tetragonal Er5Tl3 (I4/mcm); r2SCAN+rVV10; shear modulus 40 GPa; Young's modulus 99 GPa
trigonal Cd3In2S6 (P3m1); r2SCAN+rVV10; shear modulus 13 GPa; Young's modulus 37 GPa